At the r2SCAN+D3(BJ) level, a sheet of NbGeTe4 (Cmc21) (2 layers) shows a mean nearest-neighbor separation of 2.736 angstrom, a geometric thickness (center to center of the outermost atoms) of 15.33 angstrom and a mean spacing of neighbouring layers of 8.092 angstrom.
At the DFT-r2SCAN level, the (110) facet of Ni-Cu-Al compound Ni4CuAl3 (P4/mmm, #123) (10.2 Å thick layer) shows a mean nearest-neighbor separation of 2.411 angstrom, a film thickness measured between the outermost atomic centers of 8.289 angstrom and a shortest interatomic distance d_min of 2.332 angstrom.
At the DFT-r2SCAN level, the (111) facet of manganese rhodium boride (Mn2Rh6B) (Fm-3m, #225) (8.9 Å thick layer) shows a mean nearest-neighbor separation of 2.183 angstrom, a film thickness measured between the outermost atomic centers of 6.773 angstrom and a shortest interatomic distance d_min of 2.006 angstrom.
At the DFT-r2SCAN level, the (10-10) surface of KNa2 (P63/mmc) (6.3 Å film) shows a mean nearest-neighbor separation of 3.897 angstrom, a film thickness measured between the outermost atomic centers of 4.346 angstrom and a shortest interatomic distance d_min of 3.654 angstrom.
At the DFT-PBEsol level, the (010) TeSe surface (P212121, #19) (9.9 Å thick layer) shows a mean nearest-neighbor separation of 2.619 angstrom, a film thickness measured between the outermost atomic centers of 7.524 angstrom and a shortest interatomic distance d_min of 2.502 angstrom.
According to DFT-r2SCAN, the (110) surface of zinc-blende AlAs (F-43m) (4.0 Å film) has a mean nearest-neighbor separation of 2.383 angstrom, a film thickness measured between the outermost atomic centers of 2.428 angstrom and a shortest interatomic distance d_min of 2.383 angstrom.
At the DFT-r2SCAN level, the (10-10) surface of Pd5Ni (R32) (4.0 Å film) shows a mean nearest-neighbor separation of 2.538 angstrom, a film thickness measured between the outermost atomic centers of 2.751 angstrom and a shortest interatomic distance d_min of 2.386 angstrom.
According to DFT-r2SCAN, the (010) facet of yttrium palladium sulfide (Y7Pd2S2) (Imm2, #44) (22.3 Å thick layer) has a mean nearest-neighbor separation of 2.832 angstrom, a film thickness measured between the outermost atomic centers of 21.13 angstrom and a shortest interatomic distance d_min of 2.730 angstrom.
According to DFT-r2SCAN, the (100) facet of Ag-Al compound Ag2Al (C2/m, #12) (9.9 Å thick layer) has a mean nearest-neighbor separation of 2.699 angstrom, a film thickness measured between the outermost atomic centers of 8.793 angstrom and a shortest interatomic distance d_min of 2.643 angstrom.
At the DFT-PBEsol level, the (101) facet of Zr-Fe-Au compound Zr3Fe2Au (P4/mmm, #123) (5.9 Å thick layer) shows a mean nearest-neighbor separation of 2.548 angstrom, a film thickness measured between the outermost atomic centers of 4.407 angstrom and a shortest interatomic distance d_min of 2.415 angstrom.
According to DFT-HSE06, the (010) surface of Ga5P2AsSb2 (Imm2) (8.1 Å film) has a mean nearest-neighbor separation of 2.434 angstrom, a film thickness measured between the outermost atomic centers of 7.201 angstrom and a shortest interatomic distance d_min of 2.333 angstrom.
At the DFT-PBEsol level, a thin (110)-oriented layer of Zr-Fe-In compound Zr2FeIn (≈9-Å-thick layer with the outermost In substituted by Sn, indices in the ordered crystal's lattice basis) shows a mean nearest-neighbor separation of 2.706 angstrom, a geometric thickness (center to center of the outermost atoms) of 6.839 angstrom and a nearest-neighbour distance from a substitution site to the rest of the slab of 3.176 angstrom.
According to DFT-HSE06, the (010) Cd5S2SeTe2 surface (Cm, #8) (4.3 Å thick layer) has a mean nearest-neighbor separation of 2.540 angstrom, a film thickness measured between the outermost atomic centers of 3.337 angstrom and a shortest interatomic distance d_min of 2.458 angstrom.
At the DFT-r2SCAN level, the (110) surface of Pt3Zn2 (P4/mmm) (7.9 Å film) shows a mean nearest-neighbor separation of 2.627 angstrom, a film thickness measured between the outermost atomic centers of 6.247 angstrom and a shortest interatomic distance d_min of 2.584 angstrom.
At the HSE06+D3 level, an isolated sheet of lithium hafnium bromide (Li2HfBr6) (P-31m, #162) (2L) shows a mean nearest-neighbor separation of 2.629 angstrom, a geometric thickness (center to center of the outermost atoms) of 9.490 angstrom and a mean spacing of neighbouring layers of 6.475 angstrom.
At the DFT-PBEsol level, a thin (101)-oriented layer of V-Fe-Al compound V2Fe3Al (around 11 Å thick, {310} surface in the parent cubic setting, substitutional Co on the outermost Fe sites) shows a mean nearest-neighbor separation of 2.341 angstrom, a geometric thickness (center to center of the outermost atoms) of 9.697 angstrom and a nearest-neighbour distance from a substitution site to the rest of the slab of 2.195 angstrom.